Simulation summary

[DFT-r2SCAN] cubic Al3Sc (scandium trialuminide) in Pm-3m, no. 221, L1_2 structure, uniaxial strain normal to (110), lateral lattice fixed (remark: past the first instability in r2SCAN): relative change in volume ΔV/V0 under 42% tensile strain = 42.0 %